According to HSE, Ca on Al's site in wurtzite AlN [P63mc] (charge +1, spin 1, about Cs symmetry, nucleus: Ca with 5 N at 2.16 to 2.85 Å, part of the defect, 2.23 Å from the atom with the most spin) (remark: the sign means little, as η is near 1) has a calcium-43 NQCC of -3.85 MHz and a η_Q of 0.95.
According to r2SCAN on HSE06 geometries, calcium at the yttrium position in C-type Y₂O₃ (charge 0, spin 1/2, on the Y site with 6 O at a mean 2.28 Å, about C1 symmetry, nucleus: Ca with 6 O at 2.29 to 2.52 Å, part of the defect, 2.52 Å from the atom with the most spin) (remark: a lower, rearranged state exists) has a calcium-43 NQCC of -4.16 MHz and a local spin population from Voronoi analysis of -0.002 electrons.
According to r2SCAN on HSE06 geometries, calcium at the gallium position next to silicon at the gallium position in beta-Ga₂O₃ [C2/m, #12] (charge +1, spin 1/2, on the Ga site with 4 O at a mean 1.84 Å and the Ga site with 6 O at a mean 2.00 Å, about C1 symmetry, nucleus: Ca with 6 O at 2.18 to 2.32 Å, part of the defect, 2.32 Å from the atom with the most spin) has a calcium-43 NQCC of -2.94 MHz and a local spin population from Voronoi analysis of -0.003 electrons.